Calculated properties

At the r2SCAN+rVV10//rev-vdW-DF2 level, Al(CH₃)₂Cl* + CuCl* -> Al(CH₃)₂Cl₂* + Cu* on Al/Cu-terminated θ CuAl₂ (101) (remark: the same calculation in rev-vdW-DF2 missed its lab check; the surface itself rearranges; the path's real top is probably higher; only an estimate, as no saddle converged) shows an activation barrier from the separately adsorbed reactants of 0.55 eV. At the optB88-vdW//rev-vdW-DF2 level, the reaction cyclo[CCCHCHCHCH]* + O* → cyclo[CCCCHCHCH]* + OH* on Rh(100) (remark: the same calculation in rev-vdW-DF2 missed its lab check) shows an activation barrier from the separately adsorbed reactants of 1.24 eV. According to optB88-vdW//rev-vdW-DF2, the reaction Ir(C2H4)2(acac)* + H* → Ir(C2H4)2* + Hacac* on Ir(100) (Hacac: acetylacetone (enol), acac: acetylacetonate) (remark: the same calculation in rev-vdW-DF2 missed its lab check; the saddle is only one stage's, and another may be higher; DFT didn't follow the whole path; an earlier saddle may be higher) has an activation barrier from the separately adsorbed reactants of 0.92 eV. At the RPBE//rev-vdW-DF2 level, H₂O₂* + O* → OOH* + OH* over Mo(110) at an O precoverage of 10.7 per nm² (cell cross-section 1.12 nm^2) (remark: an adsorbed state may be short-lived; the layer has a lower arrangement that the search missed; the layer rearranges into a higher form than its reference, and a lower one may exist; only an estimate, as no saddle converged) shows an activation barrier from the separately adsorbed reactants of 0.85 eV. According to rev-vdW-DF2, the reaction Zr(MeCp)* + H* → Zr* + MeCpH* on Al-terminated D023-ZrAl3(110) (MeCpH: 1-methylcyclopentadiene) (remark: this method missed its lab check; the path's real top is probably higher; a lower minimum lies just before the saddle; only an estimate, as no saddle converged) has an activation barrier from the separately adsorbed reactants of 2.94 eV. At the RPBE//rev-vdW-DF2 level, the reaction Ru(dmbd)(CO)3* + O* → Ru(CH3C(CH2)C(CH2)CH2)(CO)3* + OH* on Ru(10-15) precovered with 5.9 O per nm² (1.69 nm² cell, dmbd: 2,3-dimethylbutadiene) (remark: the search may have missed a lower arrangement of the layer) shows an activation barrier from the separately adsorbed reactants of 1.66 eV.